Calculated properties

Within DFT-PBE, orthorhombic Sc₃InN₄ (No. 47) (+1.5% shear strain between [100] and [010]) (remark: doubtful) is found to have a relative permittivity ε_r (electronic contribution, averaged over directions) of 10.47 and a long-wavelength refractive index n_∞ averaged over polarisation directions of 3.236.

trigonal TaReS₂Se₂ (No. 156) was studied in DFT (LDA), where its DOS within ~0.2 eV of E_F equals 0.737 states/eV per atom.

trigonal Ga₂AlPAs₂ (No. 156) (-0.75% biaxial strain in the (11-20) plane) was studied in DFT-r2SCAN, where its static dielectric constant equals 11.7.

monoclinic CdZn₂O₃ (No. 8) was studied in RPBE, where its formation energy from the elements equals -1.19 eV per atom.

Hf2Zr2WC5 (R-3m) was studied in DFT-PBEsol, where its cell parameter a equals 3.230 angstrom, its c equals 39.66 angstrom, its D_calc equals 10.89 g/cm^3, its average distance from each atom to its closest neighbor equals 2.269 angstrom, its min. Zr–1NN distance equals 2.310 angstrom and its first-shell Zr bond distance (max.) equals 2.323 angstrom.

Within MACE-MPA-0 (machine-learned potential), monoclinic La₄CuAlO₈ (No. 12) (remark: without LO-TO splitting) is found to have a maximum zone-center phonon frequency (no LO-TO splitting) of 641 1/cm.

tetragonal HfWN₂ (No. 123) was studied in DFT-PBE, where its atomic volume equals 10.9 A^3/atom.

Within DFT-PBEsol, tetragonal TlReS₄ (No. 141) is found to have a m_h* (harmonic average over directions) of 0.773 m_e.

Within RPBE, hexagonal CoAg₃ (No. 187) (+2% biaxial strain in the (0001) plane) is found to have a DOS within ~0.2 eV of E_F of 0.743 states/eV per atom, an average v_F of 4.317 10⁵ m/s, a spin polarization P close to the Fermi level of -60.28 % and a maximum spin magnetic moment on a single atom of 1.890 μ_B.

Within DFT-PBE, tetragonal Ba₂TiMoO₆ (No. 123) (-0.5% biaxial strain in the (001) plane) is found to have a DOS within ~0.2 eV of E_F of 0.259 states/eV per atom, a strain energy of 0.786 meV/atom and a direction-averaged in-plane stress σ_ip (positive for tension) of -1.647 GPa.

Within DFT-PBE, a nanosheet of PbCl₂ (-0.5% uniaxial strain along a shortest lattice vector) is found to have a strain energy of 0.076 meV/atom and an in-plane uniaxial stress (+ tensile, − compressive) of -0.090 N/m.

Hg3PO4Br (P213) was studied in DFT-PBEsol, where its atomic volume equals 16.5 A^3/atom.